PBEsol ΔSCF on r2SCAN geometries run on β-Si3N4 (P63/m), interstitial O next to interstitial O, charge -2, on the N site with 3 Si at 1.73 to 1.74 Å, atom: O with 3 Si at 1.67 to 2.00 Å, part of the defect (remark: such values missed their lab check) finished: core-level O 1s binding-energy shift (relative to O on N's site at charge +1) = -4.22 eV